crystal, system, method, remark, shortest W-F bond length between adsorbate and surface [Å], largest change in W-Cl bond length on adsorption [Å]
WCl5 on fluorinated TiO2(101) (anatase) carrying 5.2 terminal F and 5.2 bridging F per square nanometre, associative (non-dissociative) adsorption at 0.86 nm⁻², r2SCAN+rVV10, "the gap nearly closes, so it's sensitive to the cell and method", 2.10, 0.045